Simulation summary

r2SCAN meta-GGA run on CoPdSi (P-62m, No. 189) (remark: the magnetic order is undecided) finished: largest atomic moment = 1.35 μB, magnetisation = 0.00 T, size of the spin polarisation at Fermi level = 0.00 %, lead of parallel spins over the best other order = -3 meV per magnetic atom
r²SCAN+rVV10 run on Co2La2S5 (Pbam, No. 55) finished: largest atomic moment = 2.09 μB, magnetisation = 0.00 T, lead of parallel spins over the best other order = -57.5 meV per magnetic atom
r²SCAN+rVV10 run on Nb7S2Se14Ti2W (P-6m2, No. 187) (remark: the magnetic order is undecided) finished: largest atomic moment = 0.74 μB, magnetisation = 0.04 T, size of the spin polarisation at Fermi level = 40 %, lead of parallel spins over the best other order = 2 meV per magnetic atom
r2SCAN meta-GGA run on Mn4Nb7Pd2 (C2/m, No. 12) finished: largest atomic moment = 3.25 μB, magnetisation = 0.00 T, size of the spin polarisation at Fermi level = 0.00 %, lead of parallel spins over the best other order = -86 meV per magnetic atom
r²SCAN+U run on GeNiO3 (R-3, No. 148) finished: largest atomic moment = 1.70 μB, magnetisation = 0.00 T, lead of parallel spins over the best other order = -2.6 meV per magnetic atom
r²SCAN+rVV10 run on S5W2 (Amm2, No. 38) finished: largest atomic moment = 0.38 μB, magnetisation = 0.00 T, size of the spin polarisation at Fermi level = 0.00 %, lead of parallel spins over the best other order = -23 meV per magnetic atom
r²SCAN+U run on NiO6Sc3 (R3, No. 146) (remark: the magnetic order is undecided) finished: largest atomic moment = 1.70 μB, magnetisation = 0.11 T, lead of parallel spins over the best other order = 0.0 meV per magnetic atom
r2SCAN meta-GGA run on Hf2MnN5Ta (C2, No. 5) finished: largest atomic moment = 3.69 μB, magnetisation = 0.00 T, lead of parallel spins over the best other order = -152 meV per magnetic atom
r2SCAN meta-GGA run on LiO2V (Fd-3m, No. 227) (remark: the magnetic order is undecided) finished: largest atomic moment = 1.40 μB, magnetisation = 0.00 T
r2SCAN meta-GGA run on CrAu7Bi (Pmmn) finished: largest atomic moment = 3.81 μB, magnetisation = 0.00 T, size of the spin polarisation at Fermi level = 0.00 %, lead of parallel spins over the best other order = -39 meV per magnetic atom
r2SCAN meta-GGA run on Nb3Ag5 (Cmmm) (remark: the magnetic order is undecided) finished: largest atomic moment = 0.19 μB, magnetisation = 0.00 T, size of the spin polarisation at Fermi level = 0.00 %, lead of parallel spins over the best other order = -1 meV per magnetic atom
r2SCAN meta-GGA run on CuMn2OTi3 (Fd-3m, No. 227) finished: largest atomic moment = 3.26 μB, magnetisation = 0.00 T, size of the spin polarisation at Fermi level = 0.00 %, lead of parallel spins over the best other order = -67 meV per magnetic atom
r²SCAN+U run on AlFeIn2O6 (Pmmn, No. 59) finished: largest atomic moment = 3.88 μB, magnetisation = 0.00 T, lead of parallel spins over the best other order = -92 meV per magnetic atom
r2SCAN meta-GGA run on iron selenide (P4/nmm, No. 129) finished: largest atomic moment = 3.07 μB, magnetisation = 0.00 T, lead of parallel spins over the best other order = -335.5 meV per magnetic atom
r2SCAN meta-GGA run on iron(II) sulfide (P321, No. 150) finished: largest atomic moment = 3.19 μB, magnetisation = 0.00 T [expt.: FeS (hexagonal): ordered moment = 4 μB (for Fe, neutron diffraction)]
r2SCAN meta-GGA run on Co2Ru5 (Cmcm, No. 63) (remark: the magnetic order is undecided) finished: largest atomic moment = 2.07 μB, magnetisation = 0.50 T, size of the spin polarisation at Fermi level = 22 %, lead of parallel spins over the best other order = 0.0 meV per magnetic atom